| compound | system | method | average effective coordination number of Ta | average bond length lav of Ta [Å] | average effective coordination number of Hf | average bond length lav of Hf [Å] | average effective coordination number of Zr | average bond length lav of Zr [Å] |
|---|---|---|---|---|---|---|---|---|
| Ca-Ta co-doped m-Hf0.5Zr0.5O2 (P21/c), 6.25 cat% Ca and 12.5 cat% Ta | zero stress, one Hf13Zr13Ta4Ca2O64 special quasirandom structure (SQS) | r2SCAN+rVV10 | 6.3 | 2.033 | 6.7 | 2.126 | 6.7 | 2.138 |